When NaCl-type gadolinium antimonide is calculated with r2SCAN+rVV10, the absorption of a small sphere in water (400 to 700 nm) is 13 μm²/μm³ and the absorption of a small sphere in water (700 to 1350 nm) is 4.9 μm²/μm³.

We ran DFT-r2SCAN on Y7Ir2S2 in Imm2, no. 44 and found that its absorption of a small sphere in water (400 to 700 nm) is 18 μm²/μm³ and its absorption of a small sphere in water (700 to 1350 nm) is 6.6 μm²/μm³.

We ran DFT-r2SCAN on Ca5Au4Zn in P4/mmm and found that its absorption of a small sphere in water (400 to 700 nm) is 41 μm²/μm³ and its absorption of a small sphere in water (700 to 1350 nm) is 4.0 μm²/μm³.

We ran DFT-r2SCAN on NiPt4Zn5 in P4/mmm and found that its absorption of a small sphere in water (400 to 700 nm) is 21 μm²/μm³ and its absorption of a small sphere in water (700 to 1350 nm) is 5.5 μm²/μm³.

When ScRh2PdB in P4/mmm, no. 123 is calculated with DFT-r2SCAN, the absorption of a small sphere in water (400 to 700 nm) is 11 μm²/μm³ and the absorption of a small sphere in water (700 to 1350 nm) is 2.4 μm²/μm³.

When Y2In2AlSn3 in Pmmm, no. 47 is calculated with DFT-r2SCAN, the absorption of a small sphere in water (400 to 700 nm) is 12 μm²/μm³ and the absorption of a small sphere in water (700 to 1350 nm) is 3.1 μm²/μm³.

We ran DFT-r2SCAN on Sr2In3Sn in Cm, no. 8 and found that its absorption of a small sphere in water (400 to 700 nm) is 13 μm²/μm³ and its absorption of a small sphere in water (700 to 1350 nm) is 4.9 μm²/μm³.

We ran DFT-r2SCAN on Sr2Pd4InGe3 in P-4m2, no. 115 and found that its absorption of a small sphere in water (400 to 700 nm) is 37 μm²/μm³ and its absorption of a small sphere in water (700 to 1350 nm) is 5.0 μm²/μm³.

We ran r2SCAN+rVV10 on Y5SnSe5 in C2/m, no. 12 and found that its absorption of a small sphere in water (400 to 700 nm) is 11 μm²/μm³ and its absorption of a small sphere in water (700 to 1350 nm) is 6.9 μm²/μm³.

When Ca2ZnSb2 in Ibam, no. 72 is calculated with r2SCAN+rVV10, the absorption of a small sphere in water (400 to 700 nm) is 7.0 μm²/μm³ and the absorption of a small sphere in water (700 to 1350 nm) is 0.73 μm²/μm³.

When Sr3Mg3Ga8 in Immm, no. 71 is calculated with DFT-r2SCAN, the absorption of a small sphere in water (400 to 700 nm) is 11 μm²/μm³ and the absorption of a small sphere in water (700 to 1350 nm) is 4.6 μm²/μm³.

When Sc3AsN in Cmcm, no. 63 is calculated with DFT-r2SCAN, the absorption of a small sphere in water (400 to 700 nm) is 13 μm²/μm³ and the absorption of a small sphere in water (700 to 1350 nm) is 8.4 μm²/μm³.